Simulation summary

| formula | theory | remark | energy at the lower step edge relative to the terrace [eV] |
|---|---|---|---|
| isolated Rh adatom on Cu(111) at an A step (square microfacet) | DFT (PBEsol) | the adatom is metastable, as it's lower once it enters or rearranges the surface | -1.168 |